Calculated properties

[r2SCAN+rVV10] I-42d AgAlSe2(110) on F-43m AlAs(110): ideal work of separation = 0.691 J/m², minimum distance across the interface d_min = 2.39 Å, interfacial dipole energy = 0.0997 eV
[r2SCAN+rVV10] PtSi(100) on top of SrBi2O4(100) (remark: this method failed a lab check: work of separation): ideal work of separation = 1.09 J/m²
[r2SCAN+rVV10] Au(111) on top of BaMg2P2(0001) (remark: this method failed a lab check: work of separation): ideal work of separation = 1.42 J/m²
[r2SCAN+rVV10] MgAs4(100) on top of InGaSb2(100) [zincblende (110)]: ideal work of separation = 0.453 J/m², minimum distance across the interface d_min = 2.66 Å, interfacial dipole energy = -0.182 eV
[r2SCAN+rVV10] LaBi(100) on top of CdTe(100) (remark: this method failed a lab check: work of separation): ideal work of separation = 0.854 J/m²
[r2SCAN+rVV10] Fm-3m Ni(100) on R-3m B6O(01-12) (remark: this method failed a lab check: work of separation): ideal work of separation = 3.54 J/m²
[r2SCAN+rVV10] Fm-3m RbI(110) on Cmcm TlI(001): ideal work of separation = 0.240 J/m², minimum distance across the interface d_min = 3.45 Å, interfacial dipole energy = -0.708 eV
[r2SCAN+rVV10] F-43m GaP(110) on P21/m HfSe3(001), fit 2: ideal work of separation = 0.246 J/m², minimum distance across the interface d_min = 3.44 Å, interfacial dipole energy = 0.130 eV
[r2SCAN+rVV10] LiH(100) on top of LiF(100): ideal work of separation = 0.881 J/m², minimum distance across the interface d_min = 2.01 Å, interfacial dipole energy = 0.751 eV
[r2SCAN+rVV10] hexagonal CdS(0001)B on top of PbS(111), fit 2: ideal work of separation = 0.948 J/m², minimum distance across the interface d_min = 2.63 Å, interfacial dipole energy = 0.824 eV
[r2SCAN+rVV10] CuAlTe2(110) on top of Li3NbO4(110): ideal work of separation = 0.729 J/m², minimum distance across the interface d_min = 1.81 Å, interfacial dipole energy = 2.04 eV
[r2SCAN+rVV10] Co2AlSi2(11-20) on top of Ru(0001): ideal work of separation = 4.41 J/m², minimum distance across the interface d_min = 2.37 Å, work function difference (film minus the substrate) = -0.151 eV
[r2SCAN+rVV10] ScSe(100) on top of Ca2GeO4(100), fit 2 (remark: this method failed a lab check: work of separation): ideal work of separation = 0.744 J/m²
[r2SCAN+rVV10] Au(110) on top of BaCu2S2(101) (remark: this method failed a lab check: work of separation): ideal work of separation = 1.46 J/m²
[r2SCAN+rVV10] Fm-3m Al(110) on R-3 In6WO12(11-20), fit 3 (remark: this method failed a lab check: work of separation): ideal work of separation = 2.01 J/m²
[r2SCAN+rVV10] Cu2SiS3(010) on top of Bi2Te3(0001): ideal work of separation = 0.257 J/m², minimum distance across the interface d_min = 2.87 Å, interfacial dipole energy = 0.465 eV
[r2SCAN+rVV10] SiB3(110) on top of KLaO2(0001): ideal work of separation = 0.235 J/m², minimum distance across the interface d_min = 3.02 Å, interfacial dipole energy = 2.00 eV
[r2SCAN+rVV10] Ge(111) on top of PrNbO4(22-1): ideal work of separation = 1.16 J/m², minimum distance across the interface d_min = 1.83 Å, interfacial dipole energy = 0.762 eV
[r2SCAN+rVV10] P213 CoSi(100) on P4/mmm FePt(001): ideal work of separation = 4.19 J/m², minimum distance across the interface d_min = 2.22 Å, work function difference (film minus the substrate) = 0.0641 eV
[r2SCAN+rVV10] Pt(111) on top of TiRu(111): ideal work of separation = 5.51 J/m², minimum distance across the interface d_min = 2.47 Å, work function difference (film minus the substrate) = 2.29 eV
[r2SCAN+rVV10] Pm-3m LaPb3(100) on Fm-3m Au(111): ideal work of separation = 2.16 J/m², minimum distance across the interface d_min = 2.85 Å, work function difference (film minus the substrate) = -1.92 eV
[r2SCAN+rVV10] P-3m1 Ta2C(0001) on P-3m1 CaMg2N2(0001), fit 2 (remark: this method failed a lab check: work of separation): ideal work of separation = 1.59 J/m²
[r2SCAN+rVV10] Sr2Ge(100) on top of hexagonal MoTe2(0001): ideal work of separation = 0.589 J/m², minimum distance across the interface d_min = 3.24 Å, interfacial dipole energy = -1.87 eV
[r2SCAN+rVV10] In(001) on top of RuO2(101), fit 3: ideal work of separation = 1.80 J/m², minimum distance across the interface d_min = 2.18 Å, work function difference (film minus the substrate) = -1.29 eV